Calculated properties

## Ni, slab cut parallel to the (111) plane, approx. thickness 14 Å, Pd instead of the outermost Ni
LDA results
mean nearest-neighbor separation: 2.415 angstrom
separation of the outermost nuclei along the surface normal: 12.29 angstrom
first-neighbor distance from a substitutional site to the film's host atoms: 2.610 angstrom

## rhombohedral ordered ZnS0.25Se0.75 (11-20) surface (R3m), slab thickness = 3.9 Å
PBEsol results
mean nearest-neighbor separation: 2.318 angstrom
slab thickness d between the centres of the outermost atoms: 2.448 angstrom
minimum atomic pair distance r_min: 2.238 angstrom

## layered hexagonal AlN (11-20) surface (P6_3/mmc), slab thickness = 16.5 Å
PBEsol results
mean nearest-neighbor separation: 1.896 angstrom
slab thickness d between the centres of the outermost atoms: 14.94 angstrom
minimum atomic pair distance r_min: 1.872 angstrom

## rutile TiO2 (110) surface (P4_2/mnm), slab thickness = 6.5 Å
PBEsol results
mean nearest-neighbor separation: 1.850 angstrom
slab thickness d between the centres of the outermost atoms: 5.981 angstrom
minimum atomic pair distance r_min: 1.774 angstrom

## rutile-type RuO2 (001) surface, slab thickness = 7.7 Å
r2SCAN results
mean nearest-neighbor separation: 1.885 angstrom
slab thickness d between the centres of the outermost atoms: 6.058 angstrom
minimum atomic pair distance r_min: 1.833 angstrom

## MnP-type MoAs (100) surface (Pnma), slab thickness = 9.1 Å
PBE results
mean nearest-neighbor separation: 2.548 angstrom
slab thickness d between the centres of the outermost atoms: 8.161 angstrom
minimum atomic pair distance r_min: 2.509 angstrom

## A-type Lu2O3 (0001) surface, slab thickness = 5.7 Å
PBEsol results
mean nearest-neighbor separation: 2.226 angstrom
slab thickness d between the centres of the outermost atoms: 4.162 angstrom
minimum atomic pair distance r_min: 2.156 angstrom

## orthorhombic MnFe3 intermetallic (Cmmm), (010)-oriented surface, slab thickness = 5.9 Å
PBEsol results
remark: doubtful
mean nearest-neighbor separation: 2.392 angstrom
slab thickness d between the centres of the outermost atoms: 3.964 angstrom
minimum atomic pair distance r_min: 2.341 angstrom

## tetragonal TaZrCN (110) surface (P4/mmm), slab thickness = 6.7 Å
PBEsol results
mean nearest-neighbor separation: 2.181 angstrom
slab thickness d between the centres of the outermost atoms: 4.665 angstrom
minimum atomic pair distance r_min: 2.069 angstrom

## tetragonal titanium niobium nitride (Ti2NbN3) (I4/mmm), (110)-oriented surface, slab thickness = 6.4 Å
PBEsol results
mean nearest-neighbor separation: 2.045 angstrom
slab thickness d between the centres of the outermost atoms: 4.601 angstrom
minimum atomic pair distance r_min: 1.975 angstrom

## orthorhombic Ge2N2O (110) surface (Imm2), slab thickness = 11.8 Å
PBE results
mean nearest-neighbor separation: 1.801 angstrom
slab thickness d between the centres of the outermost atoms: 10.08 angstrom
minimum atomic pair distance r_min: 1.749 angstrom

## Bi3SbSeSTe4, atomically thin sheet
PBEsol results
mean nearest-neighbor separation: 2.937 angstrom
separation of the outermost nuclei along the surface normal: 7.457 angstrom
lattice parameter a: 4.210 angstrom
cell parameter along the b axis: 7.310 angstrom
average distance from Se to its 3 nearest neighbors: 3.068 angstrom
average distance from S to its 3 nearest neighbors: 2.706 angstrom

## orthorhombic ordered Ni2Ge0.5Si0.5 (010) surface (Pmn2_1), slab thickness = 15.0 Å
PBEsol results
mean nearest-neighbor separation: 2.310 angstrom
slab thickness d between the centres of the outermost atoms: 14.38 angstrom
minimum atomic pair distance r_min: 2.151 angstrom

## hexagonal TaSiC2 (10-10) surface (P6_3mc), slab thickness = 13.9 Å
PBE results
mean nearest-neighbor separation: 1.938 angstrom
slab thickness d between the centres of the outermost atoms: 13.25 angstrom
minimum atomic pair distance r_min: 1.814 angstrom

## orthorhombic ordered WSi1.5Ge0.5 (010) surface (Amm2), slab thickness = 6.9 Å
r2SCAN results
mean nearest-neighbor separation: 2.520 angstrom
slab thickness d between the centres of the outermost atoms: 5.113 angstrom
minimum atomic pair distance r_min: 2.466 angstrom

## rhombohedral vanadium niobium carbide (VNbC2) (R-3m), (10-10)-oriented surface, slab thickness = 5.3 Å
PBE results
mean nearest-neighbor separation: 1.973 angstrom
slab thickness d between the centres of the outermost atoms: 4.247 angstrom
minimum atomic pair distance r_min: 1.900 angstrom